Computed values

## α-Si3N4 (P31c), C on Si's site, on the 6c site with 4 N neighbours at a mean 1.74 Å
HSE06 results
remark: this charge state isn't settled
distance from the C atom to its nearest neighbour, N (charge 0): 1.50 Å
displacement of the C atom from the lattice site (charge 0): 0.08 Å
distance from the C atom to its nearest neighbour, N (charge -1): 1.42 Å
displacement of the C atom from the lattice site (charge -1): 0.54 Å
distance from the C atom to its nearest neighbour, N (charge -2): 1.47 Å
displacement of the C atom from the lattice site (charge -2): 1.07 Å

## h-BN (P63/mmc), C on B's site
DD-RSH-CAM results
distance from the C atom to its nearest neighbour, N (charge +1): 1.36 Å
displacement of the C atom from the lattice site (charge +1): 0.00 Å
distance from the C atom to its nearest neighbour, N (charge 0): 1.40 Å
displacement of the C atom from the lattice site (charge 0): 0.01 Å
distance from the C atom to its nearest neighbour, N (charge -1): 1.48 Å
displacement of the C atom from the lattice site (charge -1): 0.47 Å

## YAl3N4 (Cm, no. 8), carbon incorporated on the nitrogen sublattice, ordered alloy, 2a site coordinated by 2 Al and 2 Y at an average distance of 1.99 Å
HSE06 results
remark: this charge state isn't settled
distance from the C atom to its nearest neighbour, N (charge +4): 1.18 Å
displacement of the C atom from the lattice site (charge +4): 2.38 Å
distance from the C atom to its nearest neighbour, N (charge +3): 1.18 Å
displacement of the C atom from the lattice site (charge +3): 2.40 Å
distance from the C atom to its nearest neighbour, N (charge +2): 1.46 Å
displacement of the C atom from the lattice site (charge +2): 0.84 Å

## ScAl7N8 (Cm), C on Sc's site, an ordered alloy
HSE06 results
distance from the C atom to its nearest neighbour, N (charge +1): 1.56 Å
displacement of the C atom from the lattice site (charge +1): 0.06 Å
distance from the C atom to its nearest neighbour, N (charge -1): 1.57 Å
displacement of the C atom from the lattice site (charge -1): 0.98 Å